## CaAuZnSi2 (I-4m2)
r²SCAN results
quadrupole coupling size (Au): 165 MHz
highest NQR line (Au): 82.4 MHz

## MgIr2Zn6 (R-3m)
r²SCAN results
quadrupole coupling size (Ir): 158 MHz
highest NQR line (Ir): 79.2 MHz

## La6RuRh2Ir (R3)
r²SCAN results
quadrupole coupling size (Ir): 284 MHz
highest NQR line (Ir): 142 MHz

## MgIrAs (Pnma)
r²SCAN results
quadrupole coupling size (Ir): 287 MHz
highest NQR line (Ir): 157 MHz

## CaY3Ir (P21/m)
r²SCAN results
quadrupole coupling size (Ir): 475 MHz
highest NQR line (Ir): 245 MHz

## BaCaAg2Au2 (P-3m1)
r²SCAN results
quadrupole coupling size (Au): 238 MHz
highest NQR line (Au): 119 MHz

## Sc4Cu2AuZn (R-3m)
r²SCAN results
quadrupole coupling size (Au): 6.90 MHz
highest NQR line (Au): 3.45 MHz

## Mg2Pd5Au (Pbam)
r²SCAN results
quadrupole coupling size (Au): 181 MHz
highest NQR line (Au): 90.9 MHz

## BaHgSn (P63/mmc)
r²SCAN results
quadrupole coupling size (Hg): 409 MHz
highest NQR line (Hg): 205 MHz

## NbRuRhAu (Pmmm)
r²SCAN results
quadrupole coupling size (Au): 42.3 MHz
highest NQR line (Au): 22.6 MHz

## SrAuSn3 (Cmmm)
r²SCAN results
quadrupole coupling size (Au): 107 MHz
highest NQR line (Au): 53.8 MHz

## Sr2Ir2Ga2B (C2/m)
r²SCAN results
quadrupole coupling size (Ir): 179 MHz
highest NQR line (Ir): 91.9 MHz

## Lu3Ru2Hg (P4/mmm)
r²SCAN results
quadrupole coupling size (Hg): 94.7 MHz
highest NQR line (Hg): 47.3 MHz

## SrAu2F8 (Pnnm)
r²SCAN results
quadrupole coupling size (Au): 249 MHz
highest NQR line (Au): 126 MHz

## Sr8NiAu2 (C2/m)
r²SCAN results
quadrupole coupling size (Au): 144 MHz
highest NQR line (Au): 73.6 MHz

## Sr3Pd2Au2Ge4 (Immm)
r²SCAN results
quadrupole coupling size (Au): 29.9 MHz
highest NQR line (Au): 16.9 MHz